| Formula | Case | Functional | Remark | Cl 2p3/2 XPS peak position on a Fermi-referenced binding-energy scale calibrated with one measured line [eV] |
|---|---|---|---|---|
| clean Mo(110) surface | Cl atom (bonded to 3 Mo of the surface; one of 2 alike) of reacted SOCl2 (split into S (on Mo), O (on Mo) and 2 × Cl (on Mo)), coverage 0.89 per nm² | PBEsol ΔSCF on r2SCAN+rVV10 geometries | other products may be lower | 199.41 |